| crystal | symmetry | system | measured | method | calculated band gap Eg [eV] |
|---|---|---|---|---|---|
| ZnAlAsTe | R3m | - | - | HSE06+D3 | 2.09 |
| YbHf6O10N2 | P1 | - | - | DFT (r2SCAN) | 0.60 |
| ordered Hg0.25Zn0.75O | I-4m2 | - | - | DD-r2SCANH with spin-orbit coupling | 2.93 |
| La2InSbN2 | R3m | - | - | hybrid DFT (HSE06) | 1.36 |
| Tl4Sn5S12 | P-1 | - | band gap = 1.51 eV | hybrid DFT (HSE06) | 2.08 |
| SrSbO3 | P21/c | - | - | hybrid DFT (HSE06) | 2.01 |
| K6TaNb5O18 | Pm | - | - | DFT (r2SCAN) | 2.70 |
| Sr2ZnS3 | Pnma | - | - | hybrid DFT (HSE06) | 3.38 |
| Na3Ga3As4O12 | F-43c | - | - | hybrid DFT (HSE06) | 5.32 |
| LiCuZnGeS4 | Pc | - | - | hybrid DFT (HSE06) | 2.94 |
| KYTe2 | R-3m | - | - | r2SCAN+rVV10 | 1.60 |
| Cs3Ta2As4O12Cl | C2/m | - | - | DFT (r2SCAN) | 3.37 |
| Si15O8N14 | Cmc21 | start: r²SCAN | - | GW (G₀W₀@r2SCAN) | 2.07 |
| monocalcium aluminate | P21/m | - | - | hybrid DFT (HSE06) | 6.43 |
| Cs10LaIr9O30 | R-3m | - | - | hybrid DFT (HSE06) | 1.06 |
| Cu12Hg5BeIn12S30 | P1 | - | - | r2SCANh | 0.79 |
| MgIn10Se8S8 | R-3m | - | - | DD-r2SCANH with spin-orbit coupling | 1.25 |
| Li2BaAl2O2N2 | P4/m | - | - | DD-r2SCANH with spin-orbit coupling | 2.99 |
| Ge3Si2 | P41212 | - | Si0.4Ge0.6 (alloy, amorphous): optical gap = 1.53 eV (film, hydrogenated (about 10 at.% H), E04 gap (absorption 10^4 cm-1), photothermal deflection spectroscopy) | hybrid DFT (HSE06) | 1.89 |
| Ta3NbO4(AsO4)4 | P21 | - | - | an optimally tuned hybrid with spin-orbit coupling | 5.57 |
| ordered RbTe0.5Se1.5 | P213 | - | - | hybrid DFT (HSE06) | 2.31 |
| Ti8N7 | P-1 | - | - | DFT (r2SCAN) | 0.00 |
| wurtzite-derived cadmium germanium nitride | - | - | - | hybrid DFT (HSE06) | 2.24 |
| Li2Ca2Sn2Te5 | P-3m1 | - | - | r2SCAN+rVV10 | 1.00 |